DFT results

## reaction Ru(tmm)(CO)3* → Ru(CH2C(CH)CH2)(CO)3* + H* on Al-terminated RuAl(100) precovered with 22.3 Ru per nm², 1.61 nm² cell, tmm: trimethylenemethane
harmonic transition-state theory on r²SCAN+rVV10//rev-vdW-DF2 results
remark: the same calculation in rev-vdW-DF2 missed its lab check on clean surfaces' barriers; an adsorbed state may be short-lived; it may split as it lands; the program warned about an electronic state; the search may have missed a lower arrangement of the layer; may be too fast, as any rise to the separated fragments isn't counted
log10 of the forward rate constant in s⁻¹ (200 °C): 9.7
log10 of the forward rate constant in s⁻¹ (300 °C): 10.3
log10 of the forward rate constant in s⁻¹ (400 °C): 10.7

## surface reaction SiClCH3(a) → SiCH3(a) + Cl(a) on the Si termination of HfSi(210) (unit cell axes b < c < a)
harmonic transition-state theory on rev-vdW-DF2 results
remark: this method missed its lab check on barriers; the saddle has no imaginary mode on a rigid slab
log10 of the forward rate constant in s⁻¹ (200 °C): 11.9
log10 of the forward rate constant in s⁻¹ (300 °C): 12.1
log10 of the forward rate constant in s⁻¹ (400 °C): 12.2
log10 of the backward rate constant in s⁻¹ (300 °C, per site at unit coverages): 12.0

## the reaction (CH3)2NNH2* → N(CH3)2* + NH2* on Ru(0001) precovered with 0.6 cymene per nm², 1.59 nm² cell, cymene: p-cymene
harmonic transition-state theory on RPBE//rev-vdW-DF2 results
remark: may be too fast, as any rise to the separated fragments isn't counted
log10 of the forward rate constant in s⁻¹ (200 °C): 11.1
log10 of the forward rate constant in s⁻¹ (300 °C): 11.5
log10 of the forward rate constant in s⁻¹ (400 °C): 11.8

## the reaction MoCl5* + Zn* → MoCl4* + ZnCl* on Mo(110) precovered with 14.3 Zn per nm², 1.12 nm² cell
harmonic transition-state theory on r²SCAN+rVV10//rev-vdW-DF2 results
remark: the same calculation in rev-vdW-DF2 missed its lab check on clean surfaces' barriers; close to its periodic image, so may depend on the cell's size; the path may rise further; only an estimate, as no saddle converged; may be too fast, as any rise to the separated fragments isn't counted
log10 of the forward rate constant in s⁻¹ (200 °C, per site at unit coverages): 8.5
log10 of the forward rate constant in s⁻¹ (300 °C, per site at unit coverages): 9.1
log10 of the forward rate constant in s⁻¹ (400 °C, per site at unit coverages): 9.5

## O3* dissociation into O2* + O* on the Ir(111) surface at an acac coverage of 1.9 nm⁻², 1.61 nm² cell, acac: acetylacetonate
harmonic transition-state theory on rev-vdW-DF2 results
remark: this method missed its lab check on clean surfaces' barriers; an adsorbed state may be short-lived; it may split as it lands; no saddle was found on the path
log10 of the forward rate constant in s⁻¹ (200 °C): 13.0
log10 of the forward rate constant in s⁻¹ (300 °C): 13.1
log10 of the forward rate constant in s⁻¹ (400 °C): 13.1

## the reaction SiHCl3* → SiHCl2* + Cl* on Ni/Si-terminated NiSi(111) precovered with 1.9 acac per nm², 1.54 nm² cell, acac: acetylacetonate
harmonic transition-state theory on rev-vdW-DF2 results
remark: this method missed its lab check on clean surfaces' barriers; the path may rise further; only an estimate, as no saddle converged
log10 of the forward rate constant in s⁻¹ (200 °C): 7.7
log10 of the forward rate constant in s⁻¹ (300 °C): 8.4
log10 of the forward rate constant in s⁻¹ (400 °C): 8.9
log10 of the backward rate constant in s⁻¹ (300 °C, per site at unit coverages): -1.5
log10 of the reaction probability per collision from the gas (300 °C, if the layer doesn't block it): -3.8

## reaction Ti(CH3)2Cp2* → Ti(cyclo[CCHCHCHCH])(CH3)2(Cp)* + H* on Si-terminated C54-TiSi2(111) precovered with 3.9 N(CH3)2 per nm², A = 1.82 nm²
harmonic transition-state theory on optB88-vdW//rev-vdW-DF2 results
remark: the same calculation in rev-vdW-DF2 missed its lab check on clean surfaces' barriers; the surface itself rearranges; the layer rearranges into a higher form than its reference, and a lower one may exist; the search may have missed a lower arrangement of the layer; the barrier may be far too high, as the top wasn't joined to the reactant; no saddle, as the path falls straight to the products; may be too fast, as any rise to the separated fragments isn't counted
log10 of the forward rate constant in s⁻¹ (200 °C): -10.9
log10 of the forward rate constant in s⁻¹ (300 °C): -6.9
log10 of the forward rate constant in s⁻¹ (400 °C): -4.1
log10 of the reaction probability per collision from the gas (300 °C, if the layer doesn't block it): -18.0

## cleavage of SiF4* into SiF3* and F* on CsCl-structured RuSi(110) with Ru/Si termination and 14.4 preadsorbed Si per nm², A = 0.97 nm²
harmonic transition-state theory on rev-vdW-DF2 results
remark: this method missed its lab check on clean surfaces' barriers
log10 of the forward rate constant in s⁻¹ (200 °C): 1.6
log10 of the forward rate constant in s⁻¹ (300 °C): 3.3
log10 of the forward rate constant in s⁻¹ (400 °C): 4.5
log10 of the reaction probability per collision from the gas (300 °C): -9.9